Q: What does DFT (PBEsol) give for Nb substituting for Ti in Ti2TaCo3 (P4/mmm) (1 in 8)?
A: The lattice constant a is 2.892 Å, the lattice constant c is 9.348 Å, the mean distance from the doped site to its 8 nearest neighbours is 2.526 Å and the change in volume per atom is 1.003 %.

Q: What does PET-OMat-S (machine-learned potential) give for Zr4CN (No. 109)?
A: The formation energy is -0.97 eV per atom.

Q: What does OFR2 give for P_Te (site 2 of 3) in Ba2GaTe4 (No. 11) (site fraction 1/16) (remark: doubtful: it includes the strain energy of another functional's geometry)?
A: The substitution energy is 1.88 eV.

Q: What does HSEsol give for the (100) surface of BeCd3Te4 (I-42m) (6.3 Å film)?
A: The ionization potential is 5.62 eV.

Q: What does DFT (r2SCAN) give for the (11-20) face of In2Al2PAs3 (No. 156) (film thickness 4.1 Å)?
A: The surface energy is 0.51 J/m².

Q: What does hybrid DFT (HSE06) give for the (11-20) face of KClF2 (No. 166) (film thickness 13.0 Å)?
A: The surface energy is 0.15 J/m².

Q: What does WC give for the (100) face of PdCuGa (No. 107) (film thickness 6.2 Å)?
A: The calculated band gap is 0.00 eV.

Task: estimate the DFT (PBEsol) result for the (001) face of CaCrO3 (No. 62) (film thickness 7.8 Å) (remark: not the ground state).
Answer: surface energy 1.11 J/m²

Q: What does hybrid DFT (HSE06) give for the (010) face of SrAuIn (No. 62) (film thickness 4.7 Å)?
A: The calculated band gap is 0.00 eV.

Q: What does DFT (PBEsol) give for the (001) surface of ZrPdSb (Pnma) (4.0 Å film)?
A: The surface energy is 1.60 J/m².

Task: estimate the LAK result for V_Ge⁰ (site 1 of 2) in ordered Ge0.25Si0.75 (No. 115) (supercell of 48 atoms) (remark: doubtful: a label or description may not fit the structure that was computed).
Answer: calculated gap between filled and empty levels 0.000 eV

Q: What does hybrid DFT (HSE06) give for a (001) slab of Co2Ni (slab thickness ca. 10 Å, Miller indices {100} in the underlying cubic lattice, Ru substitution at the outermost Co positions)?
A: The largest spin moment on one atom is 2.181 μB.